formula  case  theory  remark  length of the O–Si bond [Å]  r(O_surf–Hf_ads) [Å]
SiO2(101) (α-cristobalite, single SiOH: 4.9 nm⁻²)  surface O atom (bonded to Si, and to Hf of the adsorbate; 0.3 Å below the adsorbate-free surface's top heavy atom) beside the adsorbed product of the step O-Hf(NEt2)3* + H2S → O-Hf(NEt2)2(SH)* + HNEt2 (earlier: Hf(NEt2)4 binds at O-H and loses NEt2 as HNEt2), areal coverage of 0.61 per square nanometer  r²SCAN+rVV10  the product may have lower forms  1.60  1.98